DFT results

Ni3Ge2P in Cmcm
functional: r2SCAN
average energy of the filled Ni d states: -2.63 eV